Calculated properties

PBEsol on HSE06 geometries run on Si₃N₄ on polar-face Al₀.₂₅Ga₀.₇₅N, N dangling bond (backed by two Si) (charge +1; 3.4 Å into the amorphous Si3N4 from the interface at the N face (000-1) of Al0.25Ga0.75N; nearest its centre are N at 0.0 Å, N at 1.5 Å and Si at 1.8 Å) in a stack (remark: atoms' shifts narrowly missed their lab check; one small model of the interface; the defect has rebonded away from its first site) finished: defect-induced initial-state N 1s core-level shift for one atom 0.0 Å from the defect center = 2.04 eV, defect-induced initial-state N 1s core-level shift for one atom 1.5 Å from the defect center = 1.31 eV, defect-induced initial-state Si 2p core-level shift for one atom 1.8 Å from the defect center = 0.49 eV, defect-induced initial-state Si 2p core-level shift for one atom 1.9 Å from the defect center = 0.39 eV, defect-induced initial-state N 1s core-level shift for one atom 2.5 Å from the defect center = -0.02 eV, defect-induced initial-state Si 2p core-level shift for one atom 2.6 Å from the defect center = -0.27 eV